Computed values

crystal; case; method; remark; result
OH-terminated α-quartz SiO2(0001) (geminal silanols, 9.7 OH/nm²); "etch step (*O)Si(OH)3 + H3PO4(g) → *OH + Si(OH)3(OPO(OH)2)(g) (H3PO4 breaking the last Si-O back bond; once the site has reacted with 1 H2O), 1.44 nm² supercell"; RPBE//r2SCAN+rVV10; "r2SCAN+rVV10 missed its lab check on barriers; a barrierless path may exist; a higher saddle may lie on the way"; "Ea (from the adsorbed state) 2.53 eV; energy of the transition state with respect to the infinitely separated reactants 2.11 eV; reverse barrier height measured from the adsorbed product state 1.99 eV; effective activation energy Ea,eff (largest rise from any state to any subsequent state, desorption included) 2.53 eV"
H-Si(111) surface with each top Si atom singly terminated; etch step (*Si)SiHF2 + HCl(g) → *SiH + SiHClF2(g) (HCl breaking the last Si-Si back bond), 1.15 nm² supercell; RPBE//r2SCAN+rVV10; r2SCAN+rVV10 missed its lab check on barriers; "Ea (from the adsorbed state) 1.65 eV; energy of the transition state with respect to the infinitely separated reactants 1.67 eV; reverse barrier height measured from the adsorbed product state 2.53 eV"